Simulation summary

Task: estimate the DFT-r2SCAN result for the (01-12) surface of Rh2O3 (R-3c).
Answer: ionisation energy 5.0 eV

Q: What does DFT-r2SCAN give for MgWAg2 (P2/m, No. 10)?
A: The net magnetization is 0.0 μ_B/atom.

Task: estimate the DFT-r2SCAN result for HfV6Rh (P1, No. 1).
Answer: maximum atomic magnetic moment μ_max 0.81 Bohr magnetons, magnetic polarization J 0.01 T and unsigned degree of spin polarisation at EF 1 %

Task: estimate the r2SCAN+rVV10 result for TiAlAs2 (Pnnm).
Answer: cell volume per atom 20 Å3/atom